First-principles data

compound	symmetry	system	method	remark	result
Nd2AuZnSi2	P-6m2, hexagonal	at 4 GPa	WC	-	net magnetic moment μ 1.22 μB per atom
AgAlCOCl4	P-1, triclinic	-	HSE06+D3(BJ)	doubtful	harmonic average of the effective mass of holes over crystal directions 5.054 m₀
Cu2HgGeSe2Te2	Fmm2	+0.8% biaxial strain in the (010) plane	HSE06 hybrid DFT	doubtful	calculated energy band gap 0.37 eV
ZnSnO3	Pnma, orthorhombic	-	DFT-LDA	doubtful: it includes the strain energy of another functional's geometry	enthalpy of formation -1.86 eV atom⁻¹
LaPtAu2	I4/mmm, tetragonal	-	HSE06 hybrid DFT	without LO-TO splitting	maximum zone-center phonon frequency (no LO-TO splitting) 147 cm-1
SrRu2GeP	I4mm	-	PET-OMat-S (machine-learned potential)	-	elastic stiffness constant C44 55.36 GPa; Poisson's ratio (Voigt–Reuss–Hill average) 0.186; polycrystalline longitudinal elastic wave velocity v_l 4.687 km s⁻¹; polycrystalline transverse sound velocity 2.910 km s⁻¹; Debye temperature derived from elastic moduli 359.3 K
Al3GaS4Se2	Cm, monoclinic	-	vdW-DF3-opt1	-	enthalpy of formation -0.99 eV atom⁻¹
Hf3TiSe8	P1	-	SevenNet-0+D3(BJ) (machine-learned potential)	-	polycrystalline transverse sound velocity 1.829 km s⁻¹; Debye temperature derived from elastic moduli 218.7 K